Calculated properties

crystal & symmetry & theory & Debye temperature (elastic) [K] \\
\hline
CdInAlO4 & R3m, #160 & PBE & 375.6 \\
LaScAlGaO6 & R3, #146 & PBEsol & 592.1 \\
CsRbSnCl6 & F-43m, #216 & PBE & 127.8 \\
Cd5HgS3Se3 & Pm, #6 & PET-OMAD-S+D3(BJ) (machine-learned potential) & 174.0 \\
TaW & Pm-3m & rev-vdW-DF2 & 280.1 \\
MgZnSn2O6 & R3, #146 & PBEsol & 478.4 \\
Al2InGaTe3Se & Immm, #71 & SevenNet-l3i5 (machine-learned potential) & 237.6 \\
MgCd4O5 & Cm & SevenNet-0 (machine-learned potential) & 266.7 \\
PdPtSi & Pm & PET-OMat-S (machine-learned potential) & 271.3 \\
Zn4HfSnO8 & F-43m & PBE & 385.1 \\
L12 PdAu3 & Pm-3m, #221 & EAM (force field) & 183.1 \\
Cs2Ca2BrCl5 & I4/mmm & PET-OMat-S+D3(BJ) (machine-learned potential) & 219.2 \\